r²SCAN+rVV10 run on hydroxylated monoclinic ZrO₂(1̄11) with 4.5 bridging OH nm⁻², H2 adsorbed on a full inhibitor layer of acetylacetone (enol) (bound by Hacac + OH* → C5H7O2* + H2O; 3.0 per nm²), cell footprint 1.33 nm² finished: d_min(H_mol–H_surf) = 2.02 Å, net QTAIM (Bader) charge of the adsorbed species = 0.00 e